We ran RPBE on diffusion of the pair of substitutional B and a vacancy on Si sites along the (113) twin boundary in C54 TiSi2 (in the a<b<c setting) (remark: not checked against measurements) and found that its point-defect segregation energy from bulk TiSi₂ (negative if exothermic) is -2.69 eV.